Simulation summary

Crystal & Space group & Case & Method & Remark & Result \\
\hline
surface reaction CH3NHCH2* → CH3NHCH* + H* on the Ni-terminated δ-Ni2Si(100) surface (axes b < a < c) & - & - & harmonic transition-state theory on r²SCAN+rVV10//rev-vdW-DF2 & the same calculation in rev-vdW-DF2 missed its lab check on barriers & log10 k_f(200 °C) in s⁻¹ 6.6; log10 k_f(300 °C) in s⁻¹ 7.8; log10 k_f(400 °C) in s⁻¹ 8.6; common logarithm of the rate constant of the back reaction in s⁻¹ per site, at 300 °C and unit coverages 9.1 \\
substitutional F at the O site in a-InGaZnO with In:Ga:Zn = 1:3:2 & - & Fermi level at the conduction-band minimum, relative to ½F2 and ½O2 & HSE06 (relaxed in HSE06) & a learned potential made the glass; not checked against measurements & formation energy standard deviation among defect sites, charge +1 0.46 eV \\
reaction CH2NH* → CH2* + NH* on Si/Ti-terminated C54-TiSi2(131) (axes a < b < c) & - & - & optB88-vdW//rev-vdW-DF2 & not checked against measurements & surface reaction energy ΔE, each adsorbate in its own cell -1.05 eV \\
shandite-type Tl2Pd3S2 & - & r2SCAN-relaxed structure & LAK & - & specific Sharvin conductance, (0001) plane 0.328 ×10¹⁵ S/m²; specific Sharvin conductance, (10-10) plane 0.309 ×10¹⁵ S/m²; specific Sharvin conductance, (11-20) plane 0.309 ×10¹⁵ S/m²; specific Sharvin conductance, (10-11) plane 0.303 ×10¹⁵ S/m² \\
silicon (Si) & Fd-3m, cubic & under (111)[11-2] shear, all other stress components relaxed & DFT (r2SCAN) & this method missed its lab check & theoretical strength in shear τ_th (first local maximum of the Cauchy stress) 9.25 GPa; ratio of ideal shear strength to shear modulus 0.153 \\
HF-induced splitting of Ge(SiH3)2(OH)-SiH3 (SiGe model cluster) at its Ge–Si bond under aqueous conditions & - & 1 M etchant, +3 explicit H2O, direct reaction, no adduct formed & LC-ωPBE-D3(BJ)/SMD//B3LYP-D4 & this method missed its lab check & relative Gibbs energy of the pre-reactive complex (25 °C, separated reactants as zero) 16.3 kJ mol⁻¹; G(TS) − G(separated reactants) for Ge–F bond making, Ge–Si bond breaking and 2 H transfers at 25 °C 169.2 kJ mol⁻¹; product-complex free energy at 25 °C, referenced to the free reactants 0.2 kJ mol⁻¹ \\
Ru(0001) slab with an ordered (2×2) overlayer of O adatoms in threefold hcp positions (¼ monolayer) & - & B atom (bonded to 4 H and B, and to Ru of the surface) of intact adsorbed B2H6, surface coverage 0.99 nm⁻² & RPBE ΔSCF on r²SCAN+rVV10 geometries & not checked against measurements; at best metastable, as a reacted form is lower & B 1s core-level shift relative to B bonded to 4 H and one B in gas-phase B2H6 after adding the work function of the adsorbate-free surface -2.01 eV \\
ordered Hf0.5Zr0.5O2 & Pc, monoclinic & complex formed by an O monovacancy and an Al-for-Hf substitution, polar orthorhombic phase, Hf and Zr in alternate (001) planes, charge -1, on the O site with 2 Hf at 2.13 to 2.25 Å and 2 Zr at 2.13 to 2.26 Å, atom: Al with 6 O at 1.90 to 2.15 Å, part of the defect & r²SCAN ΔSCF & such values missed their lab check, which had only other elements & Al 2p core-level binding energy shift relative to substitutional Al on the Hf site in charge state -1 -0.29 eV; Al 2p initial-state CLS vs. Al_Hf (q = -1) -0.31 eV; final-state contribution to the Al 2p core-level shift relative to Al on the Hf site in charge state -1 0.02 eV \\
gas-phase reaction [Zr(NHMe)4]2 → 2 Zr(NHMe)4 & - & - & a collision-limit estimate on ωB97M(2)//PBE0-D3(BJ) & not checked against measurements & upper bound on log10(k∞/s⁻¹) at 200 °C 3.6; upper bound on log10(k∞/s⁻¹) at 300 °C 6.8; upper bound on log10(k∞/s⁻¹) at 400 °C 9.0 \\
AlMe3 adsorbed on α-cristobalite SiO2(101) with 4.9 Cl per nm² & - & molecularly adsorbed at 0.61 per nm² & r²SCAN+rVV10 & at best metastable, as a reacted form is lower in r2SCAN+rVV10 & net QTAIM charge of the adsorbate 0.01 e; adsorbate-induced shift of the vacuum level 0.13 eV \\
aqueous reaction HF + Si(OH)2(NHSiH3)(OP(O)(OH)2) → SiH3(NH2) + SiF(OH)2(OP(O)(OH)2) & - & in pure water, 1 M undissociated molecules, continuum solvation only & ωB97M-V/SMD//B3LYP-D4 & checked against only a few measurements; the continuum hydrates HF too weakly & Gibbs free energy of reaction at 25 °C -62.4 kJ mol⁻¹; ΔE_rxn (electronic) -48.9 kJ mol⁻¹ \\
the gas-phase protolysis GeH4 + HI → GeH3I + H2 & - & - & PW6B95-D3(BJ)//ωB97X-D3(BJ) & - & molar reaction enthalpy Δ_rH at T = 298 K -65.9 kJ mol⁻¹ \\
gaseous SiCl2Br2 & - & name: dibromodichlorosilane & CCSD(T)//ωB97X-D3(BJ) & not checked against measurements & adiabatic electron affinity 1.00 eV; vertical detachment energy (VDE) of the anion 2.77 eV \\
dissociation of an isolated MoFCl3 molecule into MoCl3 and F⁻ upon capture of a free electron & - & - & B2GP-PLYP-D3(BJ)//ωB97X-D3(BJ) & not checked against measurements & 0 K thermochemical limit for the reaction 1.30 eV \\
product complex of the gas-phase protolysis Rh(C2H4)2(acac) + HCl → Rh(C2H4)2Cl + Hacac & - & singlet; Hacac: acetylacetone (enol), acac: acetylacetonate & PW6B95-D3(BJ)//ωB97X-D3(BJ) & not checked against measurements & enthalpy minus the summed enthalpies of the isolated reactants, all at 298 K -40.7 kJ mol⁻¹ \\
wurtzite gallium(III) nitride & P63mc, hexagonal & P-for-N substitution, charge +1, spin 1/2, about C1 symmetry, nucleus: Ga with 3 N at 1.92 to 1.93 Å and 1 P at 2.23 Å, 2.23 Å from the atom with the most spin & hybrid DFT (HSE06) & the isotropic part lacks core polarization & ⁶⁹Ga principal hyperfine coupling constant (smallest in magnitude) -51.0 MHz; intermediate-magnitude principal value of the ⁶⁹Ga hyperfine tensor -53.7 MHz; principal value of A(⁶⁹Ga) with the greatest magnitude -55.7 MHz \\
La–Y co-doped polar o-phase ZrO2 (Pca2_1) with La on 6.25% and Y on 6.25% of cation sites, compensated by vacancies on 3.12% of O sites & - & fully relaxed, one Zr28La2Y2O62 special quasirandom structure (SQS), single-domain, x_1 along the long axis and x_3 along P, with P referenced to fluorite & r²SCAN+rVV10 & not checked against measurements; the polar phase is strongly distorted & elastic stiffness constant C11 313 GPa; elastic stiffness constant C22 375 GPa; elastic stiffness constant C33 375 GPa; elastic stiffness constant C23 135 GPa; elastic stiffness constant C13 107 GPa; elastic stiffness constant C12 140 GPa \\
amorphous In-Zn oxide (In:Zn = 1:3) & - & Zn atom (bonded to 5 O; to 4 O without the defect; 2.30 Å from the defect) at interstitial H (charge -1; as a hydroxyl; nearest metals Zn at 2.3 Å, Zn at 2.5 Å, Zn at 2.6 Å, In at 2.7 Å and Zn at 3.0 Å) & LAK on r²SCAN geometries & such values missed their lab check; a learned potential made the glass; it may ionize in a larger cell; metals trap two of the electrons, and in HSE06 such forms are almost never as stable as charge +1 & C_Q (e²qQ/h) of ⁶⁷Zn 18.9 MHz \\
clean Si0.5Ge0.5(100)-p(2×2) with buckled dimers & - & reaction PCl3 → PCl2* + Cl*, 1.22 nm² slab cell, gas phase at 10 Pa & transition-state theory on HSE06-D3(BJ)//r²SCAN+rVV10 & r2SCAN+rVV10 missed its lab check on sticking probabilities; an upper limit; no saddle was found; one random arrangement of the alloy & lg(r_net / s⁻¹) per site, competing pathways excluded, T = 150 °C 4.3; lg(r_net / s⁻¹) per site, competing pathways excluded, T = 250 °C 4.3; lg(r_net / s⁻¹) per site, competing pathways excluded, T = 350 °C 4.3; lg(r_net / s⁻¹) per site, competing pathways excluded, T = 450 °C 4.2 \\
AlCl adlayer on the Rh(111) surface & - & simulation cell of 1.01 nm² in the surface plane & r²SCAN+rVV10//rev-vdW-DF2 & not checked against measurements; lies above a mixture of thinner and denser layers in rev-vdW-DF2; the slab's lower magnetic state isn't used & integral adsorption energy per adsorbate at 3.0 nm⁻² (negative if bound) -3.97 eV; integral adsorption energy per adsorbate at 4.0 nm⁻² (negative if bound) -4.02 eV; integral adsorption energy per adsorbate at 5.0 nm⁻² (negative if bound) -4.01 eV; integral adsorption energy per adsorbate at 7.0 nm⁻² (negative if bound) -4.15 eV \\
hydroxylated monoclinic HfO2(-111) surface (2.3 terminal OH/nm², 2.3 bridging OH/nm²) & - & Cl atom (bonded to Si, and to Hf of the surface; Cl-Si 2.26 Å, Cl-surface Hf 2.70 Å) of intact adsorbed SiCl4, surface coverage 0.76 nm⁻² & PBEsol ΔSCF on r²SCAN+rVV10 geometries & not checked against measurements; at best metastable, as a reacted form is lower & E_B(Cl 2p3/2) − E_B(Cl 2p3/2, Cl bonded to Si in SiCl4 gas) -2.54 eV \\
elementary step TiHCl* → TiH* + Cl* at the N/Ti-terminated (100) surface of TiN & - & - & r²SCAN+rVV10//rev-vdW-DF2 & the same calculation in rev-vdW-DF2 missed its lab check & forward barrier E_a,fwd, referenced to the adsorbed reactant 1.65 eV \\
aluminum–rhenium neutral-atom pair in isolation & - & state: lowest found, energy reference: free atoms & scalar-relativistic Hartree-Fock & not checked against measurements & E_int at R = 0.6 Å 772.6 eV; E_int at R = 0.7 Å 456.6 eV; E_int at R = 0.8 Å 286.1 eV \\
CdCu2Ca5 & I4/mcm, tetragonal & r2SCAN-relaxed structure & r²SCAN+SOC + Boltzmann transport with a constant relaxation time & the same calculation in r2SCAN missed its lab check on Hall coefficients for a constant mean free path; a component's sign depends on the scattering that is assumed & ordinary Hall effect (OHE) coefficient in a weak a-axis magnetic field at 295 K (negative for electrons) -5.23 ×10⁻¹⁰ m³/C; ordinary weak-field Hall coefficient at 295 K with the field along the c axis (negative for electron-like carriers) -3.40 ×10⁻¹⁰ m³/C; directionally averaged low-field Hall coefficient R_0 at T = 295 K -4.62 ×10⁻¹⁰ m³/C \\